DFT results

Q: What does r²SCAN+rVV10 give for Ni8Ga (I4/mmm)?
A: The density of electronic states g(E) within roughly 0.2 eV on either side of the Fermi level is 0.996 states/eV per atom, the near-EF spin polarization is -62.54 % and the maximum local spin moment is 0.605 μ_B.

Q: What does GGA-PBEsol give for Hg2RhAl3 (R-3m) (at 10 GPa)?
A: The density of electronic states g(E) within roughly 0.2 eV on either side of the Fermi level is 0.271 states/eV per atom, the Hill shear modulus is 47.57 GPa, the E_VRH is 129.0 GPa, the elastic constant C11 is 187.3 GPa, the elastic constant C12 is 113.9 GPa and the elastic constant C13 is 111.8 GPa.

Task: estimate the PET-MAD-S 1.6 (machine-learned potential) result for trigonal GaTaHfC (P3̄m1, trigonal).
Answer: bulk modulus 161 GPa

Q: What does GGA-PBEsol give for tetragonal Ir₂HfY (P4/mmm, tetragonal)?
A: The volume is 18.3 Å^3/atom.